PBE gives InGa2AlO6 (space group R3) (R3-ordered, unlike-pair fraction 46%) a formation energy per atom of -2.0 eV/atom.
PBE predicts that zircon-type ScPO4 (space group I41/amd) (+0.75% uniaxial strain along [110]) (remark: doubtful) has an electron effective mass m* of 2.55 m_0.
r2SCAN+rVV10 predicts that B-Ta2O5 (under an applied pressure of 4 GPa) has an electron effective mass m* of 1.62 m_0.
PBE gives ScZrMn12P7 (space group Pm) a volume per atom of 12 Å^3/atom.